DFT results

Within HSE12, CsAuZnSe2 in No. 67 (strained +3.38% in shear between [001] and [100]) is found to have a theoretical energy gap of 3.0 eV.
Within r2SCANh, ordered CdAs0.25P1.75 in No. 3 is found to have a theoretical energy gap of 1.5 eV.
Within sX-LDA, GaAl2PAs2 in No. 44 is found to have a theoretical energy gap of 1.8 eV.
Within HSE06, BaAgI5Br in No. 1 is found to have a theoretical energy gap of 0.0 eV.